thallium pyrovanadate in P-3m1, No. 164
functional: evGW0 from PBE
evGW0 direct band gap: 4.61 eV

SrAl2As2 in R-3m
functional: evGW0 from r2SCAN
evGW0 direct band gap: 1.58 eV

GeSiCl4 in Amm2
functional: evGW0 from PBE
evGW0 direct band gap: 4.03 eV

SrMg2As2 in I4/mmm
functional: evGW0 from PBE
evGW0 direct band gap: 2.11 eV

antimony sulfide in P21/m, No. 11
functional: evGW0 from PBE
evGW0 direct band gap: 1.67 eV
experiment: Sb2S3 (Pnma): smallest direct gap = 1.72 eV (single crystal, direct, optical absorption)

Hg2SiTe4 in I-4, No. 82
functional: evGW0 from r2SCAN
evGW0 direct band gap: 1.45 eV

K2Li2(SeO3)(SeO4) in Pc, No. 7
functional: evGW0 from r2SCAN
evGW0 direct band gap: 7.85 eV

TlSe3Cl in P2
functional: evGW0 from r2SCAN
evGW0 direct band gap: 3.16 eV